DFT results

compound & symmetry & case & theory & result \\
\hline
BaIrTe$_{2}$ & P4/nmm & - & PBEsol & formation energy -0.82 eV per atom \\
CaY$_{2}$Sb$_{3}$ & Immm & compare: mixture & BEEF-vdW against the same mixture relaxed again & energy in BEEF-vdW above the mixture of its competing phases 60 meV per atom \\